Calculated properties

## HfO2(001) (monoclinic, hydroxylated, bridging OH at 7.6 nm⁻²), surface Hf atom (bonded to 6 O, and to O of the adsorbate; 1.1 Å below the adsorbate-free surface's top heavy atom) beside the adsorbed product of the step O-H* + Ti(OiPr)4 → O-Ti(OiPr)3* + iPrOH, at a coverage of 0.95/nm²
HSE06 ΔSCF on r²SCAN+rVV10 geometries results
remark: its lab check passed, but had no case like this; its calibration, in a metal, may not carry over; the product may have lower forms; less sure for a transition metal in a compound
Hf 4f7/2 core ionization energy (relative to the vacuum level of the surface with no adsorbate, calibrated using one experimental peak): 21.26 eV